Calculated properties

| Formula | Space group | System | Functional | Remark | Result |
|---|---|---|---|---|---|
| CH3CHNCH3 on a ScSi(010) surface terminated by both Sc and Si atoms (indexed with c < a < b) | - | - | rev-vdW-DF2 | the program warned about an electronic state | d_min(C–Sc), adsorbate C to surface Sc 2.28 angstrom; d_min(N–Sc), adsorbate N to surface Sc 2.00 angstrom; d(C–C) in the adsorbate 1.53 angstrom; C–H bond distance in the adsorbate 1.15 angstrom; maximum C-N bond length within the adsorbate 1.44 angstrom |
| C2H2* → 2 CH* on Zn-precovered Ir(111) (15.5 Zn/nm²) | - | surface cell area 1.03 nm² | rev-vdW-DF2 | the saddle has no imaginary mode on a rigid slab | C···C distance in the TS, breaking bond 2.53 angstrom; net Bader charge of the adsorbate at the transition state -1.36 e; ΔE_ZPE‡ for the forward reaction -0.09 eV |
| boron-doped SiGe (F-43m) with a dopant concentration of 8.7×10²⁰ atoms/cm³ (3.7% of the silicon replaced) | - | periodically doped ordered alloy, neutral impurities, r2SCAN cell parameters from before doping, excluding SOC | LAK on r²SCAN geometries | not checked against measurements | position of the L conduction-band minimum relative to Ec before doping 0.451 eV; doping-induced change in the conduction valley offset EL − Ec -0.035 eV |
| thermal CoSi ALD sequence Co(tmeda)Cl2/purge/SiH4/purge/H2/purge on Co/Si-terminated CoSi(100) | - | doses: 10 Pa for 2 s then 100 Pa for 10 s then 100 Pa for 10 s, with 5 s purges, tmeda: tetramethylethylenediamine | a mean-field microkinetic model on r²SCAN+rVV10//rev-vdW-DF2 (worse than guessing on published processes) | this model missed its lab check; growth from the precursor alone may be false; the precursor already loosens a ligand as it lands; the model has no sink for the precursor's carbon, so any that stays limits growth; some by-products' volatility is assumed; the slab's lower magnetic state isn't used; self-limited growth, off the film's composition; the amount may depend on the film's assumed reach | net growth per cycle of cobalt at a deposition temperature of 400 °C 17 atoms/nm²; net growth per cycle of silicon at a deposition temperature of 400 °C 34 atoms/nm² |
| t-HfO2:Nd (P42/nmc) with 6.25% Nd on the cation sublattice and 1.56% charge-compensating V_O on the O sublattice | - | zero external stress, random alloy modelled by one Hf30Nd2O63 SQS | r2SCAN | the same calculation in r2SCAN+rVV10 missed its lab check; the tetragonal cell is distorted, and is tetragonal only on average | energy difference from the polar Pca2_1 phase, E − E(Pca2_1) 33.4 meV per formula unit |
| pristine Si(100) in the p(2×2) buckled-dimer reconstruction after an uptake of 3.4 HBr nm⁻² | - | recoil ejection of Br from the surface, outward normal impulse on an outermost bromine atom bound to 1 surface silicon atom, recoil energy 5.01 eV, one trajectory in a 1.18 nm² simulation cell at 0 K | r²SCAN molecular dynamics | - | upward displacement of the Br atom at 16.19 fs 0.54 angstrom; upward displacement of the Br atom at 33.79 fs 1.06 angstrom; upward displacement of the Br atom at 53.59 fs 1.54 angstrom; upward displacement of the Br atom at 77.79 fs 2.01 angstrom; upward displacement of the Br atom at 110.79 fs 2.50 angstrom |
| Σ37 (743)[-111] symmetric tilt grain boundary in bcc Ta | - | - | r2SCAN | not checked against measurements; the work of separation may be too high; may not be converged; may depend on the cell's size | W_sep (work of separation) 4.98 J m⁻² |
| a single Rh adatom at a B step (with a triangular microfacet), with W in every second site of its edge, of Rh(111) | - | - | transition-state theory on r²SCAN+rVV10 with PBEsol's prefactor | this method missed its lab check on barriers; the slab's magnetism may be an artefact; the added element's arrangement is assumed | hopping rate per path for step descent at 25 °C 1.8e+07 s⁻¹; hopping rate per path for step descent at 100 °C 1.8e+08 s⁻¹; hopping rate per path for step descent at 250 °C 2.6e+09 s⁻¹; hopping rate per path for step descent at 400 °C 1.1e+10 s⁻¹ |
| brookite (TiO2)_8 cell with 1 O missing and 2 La occupying Ti positions | - | relaxed to zero stress, lowest-energy configuration sampled | PBEsol | the same calculation in r2SCAN+rVV10 missed its lab check; the rutile cell is probably only metastable; the rutile cell is partly reconstructed; the brookite cell is probably only metastable; the brookite cell is partly reconstructed; these methods wrongly put other TiO2 phases below rutile; the brookite cell's phonons weren't tested | relative energy (rutile = 0) -121.7 meV per formula unit |
| the gas-phase dissociative electron attachment e⁻ + TaF3(NH2) → TaF2(NH2)⁻ + F | - | - | ωB97M-V//ωB97X-D3(BJ) | not checked against measurements | minimum energy thermochemically required for the reaction at 0 K 5.21 eV |
| single Re atom on unsupported graphene with a six-carbon hole (one ring) functionalized with F, one per rim atom on all 6 rim atoms | - | at the saddle point for penetration through the sheet | r²SCAN+rVV10 | - | energy cost of deforming the sheet 2.46 eV |
| aqueous conversion of [Ag(HSO4)(H2O)3] (roughly tetrahedral, singlet, ligand bound by 1 sulfuryl O, protonated at sulfuryl O) to [Ag(HSO4)(H2O)2] (T-shaped, singlet, ligand bound by 1 sulfuryl O, protonated at sulfuryl O) | - | balanced by liquid water; ligand, in any protonation state: sulfate | ωB97M-V/SMD//B3LYP-D4 with no outer waters | not checked against measurements | standard Gibbs energy difference (products − reactants) at 25 °C 1.0 kJ mol⁻¹ |
| PtSi | Pnma | single Pt self-diffusion hop by the vacancy mechanism, hop length 2.87 Å, hop vector (-0.5, 0, 0.12) in units of the lattice vectors a, b, c | PBEsol | not checked against measurements; the crystal distorts easily, so it may depend on the cell | energy barrier Eb 2.24 eV |
| H-terminated Si(001)-(2×1) with one subsurface Ge atom directly below the reaction site | - | reaction SiH4(g) + H* → SiH3* + H2(g) (exchange with a surface group; the molecule's Si atom gives one of its own H atoms to the leaving group, and takes the surface's) at a surface Si atom, 2.36 nm² surface cell | r²SCAN+rVV10 | - | ZPE(TS) − ZPE(adsorbed state) -0.13 eV; difference in zero-point energy between the transition state and the separated reactants -0.09 eV; zero-point energy correction to the adsorption energy before reaction 0.04 eV; ZPE(separated products) − ZPE(separated reactants) -0.10 eV |
| Pca2₁ ZrO2 with 12.5% B on cation sites, compensated by vacancies on 3.12% of O sites | - | zero external stress, random alloy modelled by one Zr28B4O62 SQS | r²SCAN+rVV10 | not checked against measurements; the polar phase is strongly distorted | cell length a 5.248 angstrom; lattice constant b 5.117 angstrom; lattice parameter c 5.028 angstrom |
| am-In2O3 | - | In atom (bonded to 7 O; 2.79 Å from the defect) at interstitial H (charge +1; as a hydroxyl; nearest metals In at 2.5 Å, In at 2.5 Å, In at 2.7 Å, In at 2.8 Å and In at 2.9 Å) | r2SCAN | such values missed their lab check, which had only other elements; a learned potential made the glass | C_Q(¹¹⁵In) -143 MHz; EFG tensor asymmetry 0.40 |